First-principles data

Task: estimate the GGA-PBEsol result for monoclinic AlGaO₃ in C2/m.
Answer: mean atomic volume 10.1 Å³ per atom